Calculated properties

- 1T-RhTe2: r2SCAN+rVV10 average linear thermal expansion coefficient at 100 K 10.4 ppm/°C, average linear thermal expansion coefficient at 200 K 12.3 ppm/°C, average linear thermal expansion coefficient at 300 K 12.8 ppm/°C, average linear thermal expansion coefficient at 400 K 13.0 ppm/°C, average linear thermal expansion coefficient at 500 K 13.1 ppm/°C, average linear thermal expansion coefficient at 700 K 13.3 ppm/°C